Simulation summary

r2SCAN+rVV10 run on InP(100) [F-43m] deposited on Sr2In2O5(100) [Ima2] finished: shortest nearest-neighbor distance across the interface = 2.02 angstrom, interface dipole barrier = 0.08 eV
r2SCAN with HSE06 band edges run on PdGa on BP(001) (remark: this method failed its lab check) finished: n-type Schottky barrier = 1.25 eV, p-type Schottky barrier = 0.69 eV
r²SCAN run on Nb3Tl in contact with amorphous ZrO2 (remark: a learned potential made the glass; this method failed a lab check: effective work function on HfO₂) finished: effective work function of the metal on the dielectric = 3.999 eV
r2SCAN+rVV10 run on Au(111) on In2O3(0001) (corundum structure) finished: interface distance d_int = 2.11 angstrom
r²SCAN run on interface between SrGe and diamond(001) finished: interfacial energy per unit area (γ_int) = 4.21 J m⁻²
r2SCAN+rVV10 run on R-3m As(0001) on I-42d ZnGeP2(110) finished: shortest nearest-neighbor distance across the interface = 2.39 angstrom, interface dipole barrier = -0.52 eV
a dielectric-dependent hybrid + spin-orbit coupling run on β-AlIn0.25Ga0.75O3/β-Al0.25Ga1.75O3, pseudomorphic on β-Al0.25Ga1.75O3(−201) finished: barrier height for electrons going from β-AlIn0.25Ga0.75O3 to β-Al0.25Ga1.75O3 = -0.449 eV, theoretical E_g(β-AlIn0.25Ga0.75O3) = 5.776 eV, theoretical E_g(β-Al0.25Ga1.75O3) = 5.306 eV
r²SCAN run on crystalline ZrC in contact with amorphous HfSiO4, with 7 O/nm² at the interface (remark: a learned potential made the glass) finished: vacuum work function of the electrode cleaved from the insulator = 4.610 eV